WMoGe4 (P4/mmm), (110) surface, 4.7 Å film; HSEsol; work function 4.73 eV
Ti₂Ru₃Al (P4/mmm), (110) face, 8.6 Å film; PBEsol; work function 4.64 eV
PuNiC2 (Amm2), (010) surface, 9.0 Å film; rVV10; work function 3.86 eV
HfTi₂Sb, thin film exposing the (001) face, about 8 Å thick (on the ordered crystal's own axes), with Ta for the outermost Ti; PBEsol; work function 4.35 eV
HfPdSb (Pnma), (010) face, 4.4 Å film; MS-PBEl; work function 4.10 eV
Pd₄Au₅ (I4/mmm), (110) face, 12.0 Å film; r2SCAN+D3(BJ)-ATM; work function 5.27 eV
NbRu₃ (I4/mmm), (100) face, 3.8 Å film; HSE03; work function 4.14 eV
TaNb5W2 (I4/mmm), (100) surface, 11.4 Å film; HSE06; work function 4.68 eV
LaRhSiN (P4/nmm), (100) face, 5.9 Å film; HSE06; work function 3.38 eV
Sc₂InN (Cmcm), (001) face, 9.0 Å film; PBEsol; work function 3.44 eV
HfTi₂C (Cmmm), (100) face, 11.4 Å film; r2SCAN; work function 4.06 eV
NiAu2Zn (P4mm), (110) surface, 4.0 Å film; r2SCAN+rVV10; work function 4.94 eV
PdTe, thin film exposing the (11-20) face, about 10 Å thick, with Ni for the outermost Pd; LDA; work function 4.61 eV
BeAg2SnSe4 (I-4), (100) surface, 11.8 Å film; PBEsol (remark: doubtful: the k-mesh, or the interpolation on it, may be too coarse); work function 5.30 eV
NbWS₂Te₂, 2D sheet; BEEF-vdW (remark: doubtful); work function 5.18 eV
Cu₃Sn, thin film exposing the (001) face, about 10 Å thick, with Ti for the outermost Sn; PBEsol; work function 3.80 eV
PdAsO₄ (I4₁md), (110) face, 9.2 Å film; LDA; work function 7.46 eV
Au₂In (Cmc2₁), (100) face, 6.6 Å film; HSE06 (remark: doubtful: the cells may differ in a second way, such as a distortion that only some of them made, so their differences needn't come from the stated change); work function 4.44 eV
Zr₂AuC (Cmcm), (100) face, 4.9 Å film; HISS; work function 3.50 eV
Y₂PdGe₂ (P4/mbm), (100) face, 13.5 Å film; HSE06; work function 3.24 eV
In₂VO₅ (Cmcm), (001) face, 5.1 Å film; r2SCAN+D3(BJ)-ATM; work function 3.25 eV
Ta3W2Mo2 (P-1), (010) surface, 6.0 Å film; HSE06 (remark: doubtful: a label or description may not fit the structure that was computed); work function 4.40 eV
MnCoPtGa, (110) film, about 8 Å thick, with Fe for the outermost Co; HSE06; work function 4.54 eV
Sc2FeIn (P4/mmm), (110) surface, 6.7 Å film; PBEsol; work function 3.96 eV
Ta₄Rh (I4/m), (110) face, 15.1 Å film; PBEsol; work function 4.12 eV
Ag₈Cu (P-31m), (0001) face, 13.9 Å film; LDA; work function 4.88 eV
Ta₂AlC MAX phase (P6₃/mmc), (11-20) face, 4.6 Å film; r2SCAN; work function 3.86 eV
Ti₂GaC MAX phase (P6₃/mmc), (11-20) face, 4.6 Å film; HSE06; work function 3.64 eV
Ti₂CuAl₃ (P6₃/mmc), (10-10) face, 13.3 Å film; LDA (remark: doubtful); work function 4.21 eV
HfTiNbSn, thin film exposing the (110) face, about 12 Å thick, with In for the outermost Sn; HSE12+SOC; work function 4.54 eV
Ir (R-3m), (10-11) face, 11.7 Å film; r2SCAN+SOC; work function 5.47 eV; vs observed: Ir (Fm-3m): work function = 5.3 eV (clean surface in vacuum)
Ca₄Sn₂N, thin film exposing the (001) face, about 7 Å thick (on the ordered crystal's own axes); HSE06; work function 3.29 eV